Simulation summary

rev-vdW-DF2 run on Al(CH₃)₃* on CH₃-precovered Rh(111), 7.0 CH₃ nm⁻², 1.01 nm² of surface per periodic cell (remark: a rough estimate, and no saddle; the path's top lies elsewhere) finished: energy to press the molecule through the layer, relative to the gas = 0.42 eV
DFT-r2SCAN run on amorphous In-Ga-Zn oxide (In:Ga:Zn = 3:2:1), O atom (of a hydroxyl; neighbours Ga at 1.96 Å (which has 4 O), In at 2.17 Å (6 O); H at 0.973 Å; 0.97 Å from the defect) at interstitial H (charge -1; as a hydroxyl; nearest metals Ga at 2.5 Å, In at 2.6 Å, Zn at 2.6 Å, Zn at 3.0 Å and In at 3.1 Å) (remark: not checked against measurements; a learned potential made the glass; it may ionize in a larger cell; metals trap two of the electrons, and in HSE06 such forms are almost never as stable as charge +1; includes a lasting rearrangement of the glass; without the cell's charged background, about 0.2 eV higher per unit of positive charge; with the core hole its sign may differ) finished: initial-state O 1s binding-energy shift (relative to its element's mean in the defect-free film) = 1.26 eV, initial-state O 1s binding-energy shift (relative to the same atom without the defect) = 1.32 eV
DFT-r2SCAN run on amorphous In-Zn oxide (In:Zn = 1:2), O atom (bonded to 2 In and 1 Zn; to 2 In and 2 Zn without the defect; 2.85 Å from the defect) at interstitial H (charge -1; as H on metal; nearest metals Zn at 1.8 Å, In at 1.9 Å, In at 2.3 Å, Zn at 2.8 Å and Zn at 3.2 Å) (remark: such values missed their lab check; a learned potential made the glass; usually not the lowest form at this charge; includes a lasting rearrangement of the glass) finished: quadrupole coupling C_Q of ¹⁷O = 4.13 MHz, field-gradient asymmetry η = 0.18
RPBE at r2SCAN's lattice run on monoclinic ZrO2 (space group P21/c), N on O's site next to Y on Zr's site, charge +4, at a 3-fold site of O, C1 symmetry (remark: the structure may be metastable in r2SCAN) finished: mean distance from N to 2 O neighbours (for the defect's N) = 1.276 Å